First-principles data

We ran r2SCAN+rVV10 on Ba20OTe19 (Cc) and found that its mass density is 5.03 g/cm³, its formation energy with respect to competing phases is 35 meV per atom and its atomization energy per atom is 4.49 eV/atom.
When Sr3LuScO6 (C2) is calculated with r²SCAN, the mass density is 5.60 g/cm³, the formation energy with respect to competing phases is 183 meV per atom and the atomization energy per atom is 6.01 eV/atom.
When NaCaLa4Pt6As6 (R-3) is calculated with GGA-PBEsol, the mass density is 9.55 g/cm³, the formation energy with respect to competing phases is 21 meV per atom and the N(EF) is 0.29 per eV per atom.
When Bi2Ga4O9 (Pbam) is calculated with r²SCAN, the mass density is 7.14 g/cm³, the formation energy with respect to competing phases is -21 meV per atom and the atomization energy per atom is 4.61 eV/atom.
When mercurous sulfate (P2/c) is calculated with r²SCAN, the mass density is 6.98 g/cm³, the formation energy with respect to competing phases is -78 meV per atom and the atomization energy per atom is 3.23 eV/atom.
We ran r²SCAN on Na2Ir3O9 (Cmcm) and found that its mass density is 7.54 g/cm³, its formation energy with respect to competing phases is 41 meV per atom, its atomization energy per atom is 4.52 eV/atom and its N(EF) is 0.34 per eV per atom.
Measurements on OsSi (Pm-3m) find a density of 13.98 g/cm³ (CsCl type). When B2 osmium monosilicide is calculated with r²SCAN, the mass density is 14.33 g/cm³, the atomization energy per atom is 6.70 eV/atom and the N(EF) is 0.131 per eV per atom.
When Ti24Ge5N21 (R3m) is calculated with r²SCAN, the mass density is 5.59 g/cm³, the formation energy with respect to competing phases is 31 meV per atom, the atomization energy per atom is 6.33 eV/atom and the N(EF) is 0.41 per eV per atom.
We ran r²SCAN on Ba4Pt6O19 (I23) and found that its mass density is 8.09 g/cm³, its formation energy with respect to competing phases is 11 meV per atom, its atomization energy per atom is 4.65 eV/atom and its N(EF) is 0.32 per eV per atom.
We ran r2SCAN+rVV10 on Sc3ZrAlSi2Te (Cmcm) and found that its mass density is 4.46 g/cm³, its formation energy with respect to competing phases is 52 meV per atom, its atomization energy per atom is 5.22 eV/atom and its N(EF) is 0.53 per eV per atom.
When Pd2GaSn3 (I-42d) is calculated with r²SCAN, the mass density is 8.27 g/cm³, the formation energy with respect to competing phases is 34 meV per atom, the atomization energy per atom is 3.82 eV/atom and the N(EF) is 0.33 per eV per atom.
When CuW8N12 (P312) is calculated with r²SCAN, the mass density is 12.74 g/cm³, the formation energy with respect to competing phases is 102 meV per atom, the atomization energy per atom is 6.39 eV/atom and the N(EF) is 0.03 per eV per atom.
We ran r2SCAN+rVV10 on Sr7Bi2S10 (C2) and found that its mass density is 4.23 g/cm³, its formation energy with respect to competing phases is 78 meV per atom and its atomization energy per atom is 4.49 eV/atom.
When CdF2·2H2O (C2221) is calculated with r2SCAN+D4, the mass density is 3.78 g/cm³ and the formation energy with respect to competing phases is 24 meV per atom.
We ran r2SCAN+U on CuBe5O6 (P42/mmc) and found that its mass density is 3.81 g/cm³ and its formation energy with respect to competing phases is 21 meV per atom.
When KTl3UO5 (Cm) is calculated with r²SCAN, the mass density is 8.19 g/cm³ and the atomization energy per atom is 4.66 eV/atom.
We ran r2SCAN+rVV10 on GdAgMg8Hg22Te32 (Cm) and found that its mass density is 6.73 g/cm³, its formation energy with respect to competing phases is 32 meV per atom and its atomization energy per atom is 2.25 eV/atom.
When CsIO3 (monoclinic) is measured, the density is 4.85 g/cm³. We ran r²SCAN on CsIO3 (R3m) and found that its mass density is 4.96 g/cm³, its formation energy with respect to competing phases is -84 meV per atom and its atomization energy per atom is 3.11 eV/atom.
We ran r²SCAN on La2Pd3Hg5 (Ibam) and found that its mass density is 11.63 g/cm³, its formation energy with respect to competing phases is 62 meV per atom, its atomization energy per atom is 2.77 eV/atom and its N(EF) is 0.44 per eV per atom.
We ran r2SCAN+U on Sr2GaV2O9 (P21/m) and found that its mass density is 4.36 g/cm³ and its formation energy with respect to competing phases is 80 meV per atom.
Experimentally, NaO2 (cubic, Fm-3m) has a density of 2.21 g/cm³ (calculated from lattice constants, X-ray). When sodium superoxide (Pnma) is calculated with r²SCAN, the mass density is 2.29 g/cm³, the formation energy with respect to competing phases is 6 meV per atom and the atomization energy per atom is 3.10 eV/atom.
We ran r²SCAN on BaLaAuZnSi2 (P3m1) and found that its mass density is 6.57 g/cm³, its formation energy with respect to competing phases is 15 meV per atom, its atomization energy per atom is 4.08 eV/atom and its N(EF) is 0.41 per eV per atom.
As measured, BaSnO3 (Pm-3m) has a density of 7.24 g/cm³. When barium stannate (P63/mmc) is calculated with r²SCAN, the mass density is 6.88 g/cm³ and the atomization energy per atom is 5.20 eV/atom.
We ran r²SCAN on W10Ge10Si9 (C2/m) (spin polarization neglected) and found that its mass density is 10.72 g/cm³, its atomization energy per atom is 5.61 eV/atom and its N(EF) is 0.136 per eV per atom.